DFT results

formula	symmetry	case	theory	remark	result
CH₂CC on the mixed aluminum/cobalt-terminated CoAl (110) surface	-	-	rev-vdW-DF2	-	smallest bond length between C of the adsorbate and Co of the surface 1.78 angstrom; smallest bond length between C of the adsorbate and Al of the surface 2.42 angstrom; longest C-C bond length in the adsorbate 1.36 angstrom; d_C–H of the adsorbed species 1.09 angstrom
CH3CH(CH3)NH2 adsorbed on Ni/Si-terminated NiSi(111)	-	-	r2SCAN+rVV10//rev-vdW-DF2	the same calculation in rev-vdW-DF2 missed its lab check	E_ads (negative if bound) -1.80 eV; formation energy referenced to gas-phase CH₄, NH₃ and H₂ 0.54 eV
substitutional Ge at the Al site 4.4 Å below the Al/Ir-terminated IrAl(110) surface	-	-	rev-vdW-DF2	-	perpendicular height of germanium measured from the outermost atoms of the clean surface -4.37 angstrom; displacement Δr of Ge from its nominal lattice site 0.02 angstrom; minimum Ge–Ir interatomic distance 2.52 angstrom; minimum Ge–Al interatomic distance 3.04 angstrom; QTAIM charge of Ge 0.67 e; largest host-lattice atomic displacement u_max 0.06 angstrom
reaction [CoCl(H₂O)₅]⁺ ⇌ [CoCl(OH)(H₂O)₃] + H₂O + H⁺ in aqueous solution	-	-	r2SCAN-D4/SMD//B3LYP-D4 with 12 explicit outer waters	the same calculation in ωB97M-V/SMD missed its lab check; the method's mean absolute error on like measurements is 2.6 log units	−log₁₀ Ka (T = 25 °C) 7.3
isolated Sn atom on defective free-standing ML 1T-HfS₂ (one V_S, upper S sublayer)	-	adsorption site on approach from below	r2SCAN+rVV10	this method missed its lab check	atom height above the monolayer mid-plane -3.10 angstrom
the aqueous cleavage of the Si-O bond of Si(OSiH3)(OH)F-OSiH3 (a cluster model of SiO2) by water	-	3 further explicit waters, in pure water, associative path	ωB97M-V/C-PCM//B3LYP-D4	this method missed its lab check	ΔG‡(25 °C, largest rise from reactants or any earlier minimum) 69.3 kJ/mol; log10 of the reaction rate per bond in 1/s from the Eyring equation for pure water at 25 °C 0.6
CO adsorbed on NH₂/NH₃-terminated GaN(0001), 3 NH₂ and 1 NH₃ per 4 top Ga atoms	-	not dissociated, surface concentration 0.95E14 cm-2	RPBE-D3//r2SCAN+rVV10	not checked against measurements; the slab has an unscreened polarization field	adsorption energy E_ads (negative = exothermic) -0.14 eV
AuAl	P2₁/m, #11	missing aluminum atom (v_Al), cell_angle_beta 92	DFT-r2SCAN	not checked against measurements; the path runs obliquely to this direction	migration volume Vm across (001) 4.8 Å^3; Vineyard jump attempt frequency through the (001) plane 7.4 THz; modulus of the imaginary mode frequency at the saddle, across (001) 1.5 THz